Computed values

Task: estimate the ωB97X-D3(BJ) result for the gas-phase silylation MoOF4 + SiH2Cl2 → MoO(SiHCl2)F3 + HF.
Answer: interatomic distance R(Mo-Si) of the newly created bond in the first product 2.53 Å, Mo-Si Mayer BO (bond formed, product 1) 0.88, Hirshfeld partial charge on the Mo atom of the first product 0.91 e, new H–F bond length in the second product 0.93 Å and MBO(H–F) for the new bond in the second product 0.97